Simulation summary

According to r2SCAN+rVV10, the point defect P_Se in antimonselite (antimony(III) selenide) (Wyckoff position 4c, coordinated by 3 Sb at an average distance of 2.87 Å) has a distance from the P atom to its nearest neighbour, Se (charge +1) of 2.31 Å and a displacement of the P atom from the lattice site (charge +1) of 0.72 Å.